Calculations on Ga incorporated on the Mg sublattice (Ga_Mg) in tetragonal Hf1 Mg1 N4 W1 in P4122 with a hydrogen-like model (on r²SCAN's band mass) (remark: a hydrogen-like estimate) yield a Ga's donor level below the conduction-band bottom, by HSE06 of 0.01 eV and a defect's deepest level by HSE06, from the nearer band edge of 0.01 eV.